Within rev-vdW-DF2, the reaction Ir(CH2CHCH2)(CO)3* → Ir(CH2CHCH)(CO)3* + H* on Ir(111) precovered with 3.1 CH2CHCH2 per nm² (1.61 nm² cell) (remark: the barrier may be far too high, as the path may not begin at the reactant's lowest pose) is found to have a d_TS(C-H), breaking bond of 1.47 angstrom, a rigid-slab imaginary frequency at the first-order saddle point, given as a positive number of 641 cm⁻¹, a net Bader charge on the adsorbate in the activated complex of -0.63 e and an E_ZPE(TS) − E_ZPE(IS) of -0.16 eV. Within harmonic transition-state theory on rev-vdW-DF2, the reaction TiI4* + Al* → TiI3* + AlI* on Al-terminated γ-TiAl(110) precovered with 17.5 Al per nm² (1.37 nm² cell) (remark: this method missed its lab check on clean surfaces' barriers; an adsorbed state may be short-lived; it may split as it lands; may be too fast, as any rise to the separated fragments isn't counted) is found to have a common logarithm of the rate constant of the forward reaction in s⁻¹ per site, at 200 °C and unit coverages of 10.4, a common logarithm of the rate constant of the forward reaction in s⁻¹ per site, at 300 °C and unit coverages of 10.8 and a common logarithm of the rate constant of the forward reaction in s⁻¹ per site, at 400 °C and unit coverages of 11.0. Within CCSD(T)//ωB97X-D3(BJ), the gas-phase dissociative electron attachment e⁻ + SnH3(NEt2) → SnH3 + NEt2⁻ (remark: not checked against measurements) is found to have a thermodynamic threshold (T = 0 K) of 1.89 eV. Within DFT-r2SCAN, a near-interface Si dangling bond with three O back-bonds at SiO2/Si(110) (4.3 Å into the amorphous SiO2 from interface 2, total charge 0, reaction: Si• + NH3 → Si-NH2 + H) (remark: one path at one site in one model; the bonds that change differ from those named; not checked against measurements) is found to have an energy at the top of the minimum-energy path relative to the unreacted neutral dangling bond and isolated NH3 of 0.10 eV and an energy of the final state with respect to the neutral dangling bond plus free NH3 of -0.16 eV. An ordered monolayer of the alkyne C12H5F17 (R-C≡CH → RCC* + ½ H2, R = 1H,1H,2H,2H-perfluorodecyl) on (111) face of bare gold (3.43 molecules per nm², 1 per cell) was studied in rev-vdW-DF2 (remark: not checked against measurements; without the herringbone reconstruction), where its average reaction energy per adsorbate (uncoated surface and gas as reference, negative = favourable) equals -0.57 eV, its energy change per unit area on reaction of the gas with the uncoated surface (negative if energy is released) equals -1.9 eV/nm² and its Φ_bare equals 5.47 eV. Within DFT-HSE06, an O vacancy with added 2 H near the interface of SiO2 on the polar faces of 4H-SiC (0.7 Å into the amorphous SiO2 from interface 2, the C face, (000-1), of 4H-SiC against SiO2) (remark: one site in one model; not checked against measurements) is found to have a binding energy (positive if bound) relative to 2 separate atoms of interstitial H 7.0 Å into the 4H-SiC (Fermi level at the VBM of 4H-SiC) of 3.12 eV, a binding energy (positive if bound) relative to 2 separate atoms of interstitial H 7.0 Å into the 4H-SiC (Fermi level at mid-gap of 4H-SiC) of 6.25 eV and a binding energy (positive if bound) relative to 2 separate atoms of interstitial H 7.0 Å into the 4H-SiC (Fermi level at the CBM of 4H-SiC) of 4.02 eV. Within DFT-r2SCAN, the recoil ejection of Cl from the surface of Si0.5Ge0.5(100)-(2×1), with one H on each dimer atom, then modified (H replaced by Cl: 3.3 per nm²) (kick along the outward normal to the Cl atom, which has 1 Cl-Si bond to the surface and is outermost, 1.22 nm² cell at 0 K) is found to have a pre-kick Cl-Si surface-attachment bond length of 2.07 angstrom and an atoms-in-molecules (AIM) charge on the kicked Cl before the impulse of -0.75 e. Within DFT-HSE06, the Al_Si-Sn_Si complex in alpha-quartz SiO2 (charge 0, spin 1/2, about C1 symmetry, nucleus: O with 1 Si at 1.59 Å and 1 Al at 1.69 Å, 2.67 Å from the atom with the most spin) (remark: HSE06, which gave the structure, may spread the hole too far) is found to have a local p-channel spin population (PAW-sphere projection) of 0.039 electrons. Within PBEsol on HSE06 geometries, Mg on Si's site next to Si on N's site in beta-Si3N4 (space group P63/m) (charge 0, spin 1/2, on the N site with 3 Si at a mean 1.73 Å, about Cs symmetry, nucleus: N with 3 Si at 1.72 to 1.76 Å, 1.76 Å from the atom with the most spin, mean of 2 alike) is found to have a ¹⁴N isotropic hyperfine coupling constant of 16.3 MHz, a dipolar hyperfine coupling T of ¹⁴N (A∥ = A_iso + 2T) of 2.18 MHz, a C_Q(¹⁴N) of -1.99 MHz and a net unpaired spin inside the atomic Voronoi polyhedron of 0.047 electrons. Within DFT-HSE06, an O-vacancy defect with NH added, near the a-HfO2/a-In2O3 heterointerface (0.0 Å into the amorphous HfO2 from interface 1) (remark: one site in one model; shallow levels aren't counted; the passivant doesn't stay bonded at the defect; the defect moves or rebonds away from this site; includes a wider rearrangement of the stack; a more oxidized form may be more stable; its depth differs with its charge) is found to have an equilibrium charge state for E_F = E_VBM of a-In2O3 of 6 e. interstitial In near the interface of amorphous SiO2 on amorphous InGaZnO4 (model 2) (0.6 Å into the amorphous SiO2 from interface 1, bonded to 6 O at charge +3, bonded to 6 O at charge +1) was studied in HISS (remark: one site in one model; includes a wider rearrangement of the stack; not converged with the cell's size; the same calculation in HSE06 missed its lab check), where its U_eff (q = +2) equals -1.33 eV. Al on Zr's site next to Cl on O's site in monoclinic ZrO2 (space group P21/c) (charge -1, spin 1/2, on the O site with 3 Zr at a mean 2.09 Å, about C1 symmetry, nucleus: Zr with 7 O at 2.07 to 2.27 Å, 3.19 Å from the atom with the most spin) was studied in r2SCAN on HSE06 geometries (remark: hardly checked against measurements for such a metal; the orbital term is left out, and may be large; the isotropic part lacks core polarization; in a test radical the isotropic part was over 25% off the all-electron value), where its axial hyperfine parameter b of ⁹¹Zr (defined by A∥ = a + 2b) equals -6.43 MHz. the aqueous-phase Si–N bond cleavage of Si(OSiH3)3–NHSiH3 (silicon oxynitride cluster) by F⁻ in the presence of NH4⁺ (3 further explicit waters, etchant at 1 mol/L, its parts already together, associative path) was studied in r2SCAN-D4/SMD//B3LYP-D4 (remark: this method missed its lab check), where its relative Gibbs energy of the pre-reactive complex (25 °C, separated reactants as zero) equals 30.7 kJ mol⁻¹, its ΔG_TS1 relative to the sum of the isolated reactants (Si–F bond making, T = 25 °C) equals 40.4 kJ mol⁻¹, its relative free energy ΔG of the adduct IM1 at 25 °C (separated reactants taken as zero) equals 18.9 kJ mol⁻¹, its Gibbs free energy of the second transition state (H transfer) relative to the separated reactants at 25 °C equals 43.5 kJ mol⁻¹, its ΔG(separated reactants → adduct Int2) at 25 °C equals 24.2 kJ mol⁻¹ and its Gibbs free energy of TS3 (Si-N bond cleavage) relative to the separated reactants at 25 °C equals 48.4 kJ mol⁻¹. Within PBEsol ΔSCF on r2SCAN+rVV10 geometries, a C atom (bonded to 3 H and Al) of intact adsorbed AlMe2Cl on clean (0001) surface of cobalt (coverage 1.19 per nm²) (remark: not checked against measurements; partly dissociated, with a bond stretched by over 18%; at best metastable, as a reacted form is lower; the hole is probably overscreened in this small cell) is found to have a vacuum-referenced C 1s BE shift (adsorbate-free substrate's work function added) from the vapor-phase Me2AlCl value for C with bonds to 3 H and Al of -1.30 eV. cyclo-CCH(O)CH2CH2CHCHCH2CH2 adsorbed on Rh(100) was studied in RPBE//rev-vdW-DF2 (remark: the same calculation in rev-vdW-DF2 missed its lab check), where its ΔE_f (vs. H2O(g), CH4(g), H2(g)) equals 9.86 eV. P trapped at a vacancy of Co in CoSi (space group P213) (P next to 6 Co and 4 Si, one Si atom moved from its own site to a site of Co) was studied in PBEsol on rescaled r2SCAN geometries (remark: not checked against measurements), where its interstitial P–vacancy binding energy without zero-point correction (positive = attractive) equals 3.55 eV and its P–vacancy binding energy (relative to interstitial P, positive for attraction, with r2SCAN ZPE correction) equals 3.56 eV.